First-principles data

hexagonal SrAuP in #187, Ba-for-Sr substitution (site 1 of 2), site fraction 1/12 / HISS / density of states within about 0.4 eV of the Fermi level: 0.088 states/eV per atom
KRbSn2SO2 in C2/m / r2SCAN0 (remark: doubtful: it includes the strain energy of another functional's geometry) / energy of mixing from KRbSn2O3 and KRbSn2S3 in the R-3m structure: 19.83 meV/atom
orthorhombic CoPt₂Cu₄ in #71 / PBEsol / lattice constant a: 2.671 Å / lattice constant b: 3.589 Å / lattice constant c: 18.16 Å / density: 13.42 g/cm³ / mean distance to the nearest neighbour: 2.525 Å / mean distance from Pt to its 12 nearest neighbours: 2.616 Å
V5P3 in P63/mcm, neutral V interstitial, 32-atom cell, P-rich / PBEsol / formation energy: 3.6 eV
rhombohedral Sc₂AsS(112̄0) surface in #166, slab thickness = 9.3 Å / r2SCAN / calculated band gap: 0.0 eV
monoclinic Sb₂STe₂ in #10 / HSE06+D3 / lattice constant a: 7.111 Å / lattice constant b: 4.129 Å / lattice constant c: 10.35 Å / density: 5.908 g/cm³ / mean distance to the nearest neighbour: 2.796 Å / β of the conventional cell: 101.1 °
monoclinic Tl₂ZrBr₆(001) surface in #12, slab thickness = 12.2 Å / r2SCAN / surface energy: 0.1 J/m2
hexagonal Hf₄Al₃ in #191, +3% biaxial strain in the (0001) plane / WC / density of states within about 0.4 eV of the Fermi level: 0.511 states/eV per atom
awaruite (Ni₃Fe), Re-for-Ni substitution, site fraction 1/24 / PBEsol / density of states within about 0.4 eV of the Fermi level: 0.945 states/eV per atom / spin polarisation near the Fermi level: -50.39 % / largest spin moment on one atom: 2.861 μB
tetragonal CaAl₄(100) surface in #139, slab thickness = 4.3 Å / HISS (remark: doubtful: it includes the strain energy of another functional's geometry) / surface energy: 0.9 J/m2
monoclinic Au₃GaSn(010) surface in #11, slab thickness = 8.4 Å / HSE12s+SOC (remark: doubtful: it includes the strain energy of another functional's geometry) / surface energy: 0.7 J/m2
rhombohedral LiTl₂TiCl₆ in #148, neutral Tl monovacancy, calculated in a cell of 40 atoms / r2SCAN / spin polarisation near the Fermi level: 95.32 % / net spin moment of the cell: 3 μB / largest spin moment on one atom: 0.753 μB
MgInAsSe in R3m / HSE06 / lattice constant a: 4.271 Å / lattice constant c: 20.98 Å / density: 4.404 g/cm³ / mean distance to the nearest neighbour: 2.608 Å / mean distance from Mg to its 4 nearest neighbours: 2.607 Å
tetragonal ZrNbN(100) surface in #129, slab thickness = 9.9 Å / r2SCAN+rVV10 / density of states within about 0.2 eV of the Fermi level: 0.503 states/eV per atom
Sr2Ag6In in P-3m1, (11-20) surface, 12.3 Å film / TM / density of states within about 0.2 eV of the Fermi level: 0.476 states/eV per atom
ZrGaSe in P4/nmm / rev-vdW-DF2 / density of states within about 0.2 eV of the Fermi level: 0.511 states/eV per atom